Computed values

Formula  Symmetry  Theory  Remark  Enthalpy of formation [eV atom⁻¹]
Y2HfTaZn12  P-6m2  DFT-LDA  doubtful: it includes the strain energy of another functional's geometry  -0.19
monoclinic C2 N2 Te4  #14  N12  doubtful: it includes the strain energy of another functional's geometry  0.46
Cs2MgBr2Cl2  I4/mmm  r²SCAN  -  -2.17
cubic Cr1 Cu1 Pt6  #225  GGA-PBEsol  -  -0.17
hexagonal Al1 Au1 Ge2 V4  #187  AM05  doubtful: it includes the strain energy of another functional's geometry  -0.01
tetragonal Mn3 Rh1  #115  MACE-MPA-0 (machine-learned potential)  -  -0.08
hexagonal Ga1 Pd1 V1  #194  GGA-PBEsol  not the ground state; doubtful  -0.35
monoclinic Pb1 Se3 Sn1 Zn1  #11  optB86b-vdW  doubtful: it includes the strain energy of another functional's geometry  -0.48
Mn2Rh3Ge  P-3m1  SevenNet-0 (machine-learned potential)  -  -0.37
Ta2Co3NiSi6  R3m  MACE-MPA-0 (machine-learned potential)  -  -0.33
monoclinic Mo2 S1 Te3  #6  HSE  doubtful: it includes the strain energy of another functional's geometry  -0.45
rhombohedral Al3 B1 Ga2 N6  #146  GGA-PBEsol  -  -1.06